Calculated properties

Calculations on the CdK2SbH(100) surface (P21/m) (7.1 Å thick layer) with HSEsol yield an electron affinity of 1.00 eV.
With HSE06, we obtain for a neutral missing oxygen atom (v_O) (site 1 of 2) in Mn2SrBaO5 (P4/mmm) (36-atom cell, μi = μi(pure element)) (remark: not the ground state; doubtful: it includes the strain energy of another functional's geometry) a defect formation energy of 3.01 eV.
Calculations on the FeSrB(100) surface (P4/nmm) (7.4 Å thick layer) with optB88-vdW yield a density of states within about 0.2 eV of the Fermi level of 0.790 states/eV per atom, a spin polarisation near the Fermi level of -39.64 % and a largest spin moment on one atom of 0.641 μB.
With PBEsol, we obtain for Pb substituting for Sb in Zr5Sb3As (P63/mcm) (1 in 12) a density of states within about 0.4 eV of the Fermi level of 0.540 states/eV per atom.
With rVV10, we obtain for the PdTa(100) surface (P4/nmm) (8.2 Å thick layer) a calculated band gap of 0.00 eV.
With M11, we obtain for Zn2Cd3S5 (Imm2) a calculated widest gap near the Fermi level of 7.390 eV and a calculated gap between filled and empty levels of 7.390 eV.
Calculations on the Cu2NiMn(100) surface (I4/mmm) (7.0 Å thick layer) with r2SCAN (remark: doubtful: it includes the strain energy of another functional's geometry) yield a surface energy of 1.92 J/m².
Calculations on the In3PdRu2Sc3(10-10) surface (P-62m) (19.8 Å thick layer) with PET-OMAD-S (machine-learned potential) yield a surface energy of 1.36 J/m².
Calculations on the Ru3Cr(001) surface (Pmmn) (9.2 Å thick layer) with HSE06 yield a calculated band gap of 0.00 eV.
Calculations on a neutral tantalum-on-tungsten antisite (Ta_W) (site 2 of 2) in W3TaSe8 (Imm2) (calculated in a cell of 24 atoms) with LDA yield a density of states within about 0.4 eV of the Fermi level of 0.336 states/eV per atom.
Calculations on aluminum-site cadmium (Cd_Al) in cubic Laves phase Al2La (1 out of 32) with r²SCAN+SOC yield a substitution energy of 0.33 eV.
With r2SCAN, we obtain for the (110) surface of PuRu (Pm-3m) (4.7 Å film) (remark: doubtful) a work function of 3.35 eV.
Calculations on an ultrathin sheet of HgPH3 (P21/m) (layer count 1) with r²SCAN+rVV10 yield a share of 589 nm light that the free film absorbs of 0.000 % and a share of 193 nm light that the free film absorbs of 4.165 %.
With MS-B86bl, we obtain for AuSb2S2 (P21/m) a density of states within about 0.2 eV of the Fermi level of 0.181 states/eV per atom.
With PET-OMat-S (machine-learned potential), we obtain for a neutral missing tantalum atom (Va_Ta) (site 1 of 2) in V2Ta3N5 (P-6m2) (40-atom cell, μi = μi(pure element)) a defect formation energy of 2.94 eV.
Calculations on a neutral gallium interstitial (Ga_i) in BiSn2Ga2 (I4/mmm) (calculated in a cell of 25 atoms) with PBEsol yield a density of states within about 0.4 eV of the Fermi level of 0.472 states/eV per atom.
With MS1, we obtain for a neutral missing aluminum atom (v_Al) (site 2 of 7) in Al7As6Sb (R3m) (42-atom cell, μi = μi(pure element)) (remark: doubtful: it includes the strain energy of another functional's geometry) a defect formation energy of 3.07 eV.
Calculations on the Y2GeSb(001) surface (Cmcm) (4.1 Å thick layer) with r2SCAN yield an electron affinity of 3.13 eV.
Calculations on Cd4Ge4As3P5 (Cm) with r2SCAN (remark: doubtful: it includes the strain energy of another functional's geometry) yield an energy of formation of -0.01 eV per atom.
Calculations on a neutral missing selenium atom (v_Se) in a sheet of PdPtTe3Se (calculated in a cell of 24 atoms) with BEEF-vdW (remark: doubtful) yield a work function of 5.64 eV.
Calculations on BiIn2S (Fddd) with HISS yield a volume of 26.2 Å³ per atom.
Calculations on a neutral Al vacancy (6-fold site) in Sc3CoAl5 (Amm2) (36-atom cell) with r2SCAN yield a density of states within about 0.4 eV of the Fermi level of 0.598 states/eV per atom.
With rSCAN, we obtain for Al8AsP3Sb4 (C2) (remark: doubtful: it includes the strain energy of another functional's geometry) an energy of formation of -0.47 eV per atom.
With LDA, we obtain for an ultrathin sheet of SnHf2Se6 (P-31m) (2 monolayers) an ionization potential of 5.97 eV.
With r2SCAN, we obtain for HgCdSSe (P3m1) a lattice constant a of 4.269 Å, a lattice constant c of 6.975 Å, a density of 6.396 g/cm³, a mean distance to the nearest neighbour of 2.593 Å and a shortest distance between two atoms of 2.571 Å.
With PBEsol, we obtain for NbZr6C7 (R-3m) a density of states within about 0.4 eV of the Fermi level of 0.219 states/eV per atom.
With PET-OMat-S (machine-learned potential), we obtain for ZnGa2S2Se2 (P1) an energy of formation of -0.68 eV per atom.
Calculations on a neutral indium-on-lanthanum antisite (In_La) in InLa2CaO (P4/mmm) (30-atom cell, μi = μi(pure element)) with SevenNet-l3i5 (machine-learned potential) yield a defect formation energy of 1.01 eV.
With r2SCAN, we obtain for the Mn4MoV5(101) surface (P4/mmm) (5.6 Å thick layer) a calculated band gap of 0.00 eV.
Calculations on HfScMg (P4/nmm) with BEEF-vdW (remark: doubtful: it includes the strain energy of another functional's geometry) yield an energy of formation of -0.02 eV per atom.
With HSE06, we obtain for rhenium incorporated on the tin sublattice in chalcopyrite zinc tin arsenide (1 out of 8) (remark: doubtful: it includes the strain energy of another functional's geometry) a substitution energy of 2.63 eV.
Calculations on Sn substituting for Ga in CrPt6Ga (P4/mmm) (1 in 4) with LDA (remark: doubtful: it includes the strain energy of another functional's geometry) yield a substitution energy of 0.34 eV.